Simulation summary

With HSE06 on r2SCAN geometries, we obtain for an H atom (of a hydroxyl; nearest O at 0.982 and 1.84 Å; its O has Ga at 1.92 Å (which has 4 O), In at 2.21 Å (6 O), Zn at 2.29 Å (5 O)) at interstitial H (charge +1; as a hydroxyl; nearest metals Zn at 2.2 Å, Ga at 2.3 Å, In at 2.4 Å, In at 2.6 Å and Zn at 2.7 Å) in InGaZnO₄ in the amorphous state (remark: such values missed their lab check, which had only other elements; a learned potential made the glass) a quadrupole coupling C_Q of ²H of 0.240 MHz and a field-gradient asymmetry η of 0.07.